With r2SCAN+rVV10, we obtain for Mo(CO)6 adsorbed on fluorinated rutile SnO2(110), with 4.7 terminal F and 4.7 bridging F per nm² (coverage 0.78 per nm², intact) (remark: the gap nearly closes, so it's sensitive to the cell and method) a shortest nonbonded O···Sn distance between adsorbate O and surface Sn of 3.48 angstrom and a largest Mo-C bond length change, adsorbed minus free molecule of 0.023 angstrom.